Calculated properties

Task: estimate the PBE0-D3(BJ) result for the gas-phase reaction ZrEt4 + H2S → ZrEt3(SH) + C2H6.
Answer: transition-state imaginary wavenumber (magnitude) 356 cm⁻¹, d(S-H) of the breaking bond in the transition state 1.468 Å, d(Zr-C) of the breaking bond in the transition state 2.359 Å, d_TS(C-H), forming bond 1.705 Å and d_TS(Zr-S), forming bond 2.882 Å

Q: What does transition-state theory on optB88-vdW//r²SCAN+rVV10 give for the reaction Hf(NMe2)4 → C8H23HfN4* + H* (by C-H scission; Hf(NMe2)4 = tetrakis(dimethylamido)hafnium) at a full inhibitor layer of (dimethylamino)trimethylsilane (bound by SiMe3(NMe2) → SiC5H14N* + ½ H2; 2.0 per nm²), less one molecule per cell, on pristine W(110) (1.48 nm² slab cell, gas phase at 10 Pa) (remark: not checked against measurements; an unconfirmed saddle; with estimated vibrations)?
A: The activation energy of the reaction from the adsorbed state, from the local Arrhenius slope at 250 °C is 0.33 eV, the log k (base 10, k in s⁻¹) for the surface reaction from the adsorbed state at 250 °C is 9.9, the log10 of the rate constant of the reverse reaction in s⁻¹ at 250 °C is 6.0 and the log10 of the probability of reaction per gas-surface collision at 250 °C is 0.0.